DFT results

compound & system & method & remark & result \\
\hline
bare, unpassivated ($\bar{1}$11) surface of the monoclinic polymorph of HfO$_2$ & surface O atom (bonded to 3 Hf, and to Mo of the adsorbate; 1.0 Å below the adsorbate-free surface's top heavy atom) beside intact adsorbed MoO2Cl2, coverage 0.76 per nm² & HSE06 ΔSCF on r²SCAN+rVV10 geometries & its lab check passed, but had no case like this & O 1s binding energy (referenced to the vacuum level of the adsorbate-free surface, calibrated to one measured line) 535.04 eV; binding energy offset of the oxygen 1s photoemission peak from the substrate's own peak -0.44 eV \\
α-cristobalite SiO$_2$(101) surface with 4.9 single silanol groups per nm² & surface O atom (bonded to H and Si, and to Al of the adsorbate; donating an H bond to O; 0.1 Å below the adsorbate-free surface's top heavy atom) beside the adsorbed product of the step O-AlMe2* + H → O-AlMe* + CH4 (earlier: AlMe3 monomer binds at O-H and loses Me as CH4), coverage 0.61 per nm² & HSE06 ΔSCF on r²SCAN+rVV10 geometries & its lab check passed, but had no case like this; the product may have lower forms & O 1s binding energy (referenced to the vacuum level of the adsorbate-free surface, calibrated to one measured line) 539.56 eV; binding energy offset of the oxygen 1s photoemission peak from the substrate's own peak 1.61 eV \\
clean Cu(111) & O atom (in CO; bonded to C) of reacted Fe(CO)5 (split into C4FeO4 (on Cu) and CO (on Cu)), coverage 1.14 per nm² & PBEsol ΔSCF on r²SCAN+rVV10 geometries & its lab check passed, but had no case like this; other products may be lower & E$_B$(O 1s) (E$_F$ = 0, calibrated to one experimental line) 531.46 eV \\
bare amorphous InGaZnO$_4$ substrate & O atom (bonded to C, and to Zn of the surface) of intact adsorbed Mo(CO)6, coverage 0.86 per nm² & PBEsol ΔSCF on r²SCAN+rVV10 geometries & its lab check passed, but had no case like this; one small patch, and a learned potential made the glass & O 1s binding energy (referenced to the vacuum level of the adsorbate-free surface, calibrated to one measured line) 539.61 eV; binding energy offset of the oxygen 1s photoemission peak from the substrate's own peak 3.52 eV \\
amorphous Al$_2$O$_3$ with a surface fluorine density of 7.2 nm⁻² & O atom (bonded to N, and to Al of the surface) of intact adsorbed N2O, coverage 0.90 per nm² & r²SCAN ΔSCF on r²SCAN+rVV10 geometries & its lab check passed, but had no case like this; one small patch, and a learned potential made the glass; the surface is metastable, as it has a lower form & O 1s binding energy (referenced to the vacuum level of the adsorbate-free surface, calibrated to one measured line) 542.79 eV; binding energy offset of the oxygen 1s photoemission peak from the substrate's own peak 5.07 eV; initial-state contribution to the O 1s core-level shift relative to the substrate peak 3.83 eV; ΔBE_final(O 1s) vs. substrate peak 1.24 eV \\
fluorinated monoclinic ZrO$_2$($\bar{1}$11) surface (18.0 F/nm²) & - & HSE06 ΔSCF on r²SCAN+rVV10 geometries & its lab check passed, but had no case like this; the surface is metastable, as it has a lower form & oxygen 1s ionisation energy (interior line, approx. 5 Å below the surface, relative to vacuum, calibrated against a single measured line) 537.64 eV \\
ZnO(0001) (wurtzite, hydroxylated, 5.6 bridging OH/nm²) & surface O atom (bonded to H and Zn; accepting an H bond from O; 0.6 Å above the adsorbate-free surface's top heavy atom) beside the adsorbed product of the step O-H* + HfCl4 → O-HfCl3* + HCl, coverage 0.92 per nm² & HSE06 ΔSCF on r²SCAN+rVV10 geometries & its lab check passed, but had no case like this; the slab has an unscreened polarization field; the slab's own field lowers the top's lines by roughly 0.2 eV against the substrate's; the product may have lower forms & O 1s binding energy (referenced to the vacuum level of the adsorbate-free surface, calibrated to one measured line) 533.91 eV; binding energy offset of the oxygen 1s photoemission peak from the substrate's own peak 0.80 eV \\
TiO$_2$(001) (anatase, hydroxylated, terminal OH at 4.7 nm⁻²) & surface O atom (bonded to Ti; accepting an H bond from N, accepting 2 H bonds from O; 0.2 Å below the adsorbate-free surface's top heavy atom) beside reacted BuNH2 (turned into C4H12N (with H from the slab, with no bond to the surface)), coverage 0.78 per nm² & HSE06 ΔSCF on r²SCAN+rVV10 geometries & the real surface's full reconstruction is left out; other products may be lower & O 1s binding energy (referenced to the vacuum level of the adsorbate-free surface, calibrated to one measured line) 535.27 eV; binding energy offset of the oxygen 1s photoemission peak from the substrate's own peak -0.49 eV \\
2×1-reconstructed Si(100) slab with both atoms of every dimer singly H-terminated & O atom (in C3CoNO4; bonded to N, and to Si of the surface) of reacted Co(CO)3(NO) (inserted into a surface Si-Si bond), coverage 0.85 per nm² & HSE06 ΔSCF on r²SCAN+rVV10 geometries & its lab check passed, but had no case like this; other products may be lower; less sure, as electrons probably drifted into a level that the hole pulls down & O 1s binding energy (referenced to the vacuum level of the adsorbate-free surface, calibrated to one measured line) 536.41 eV \\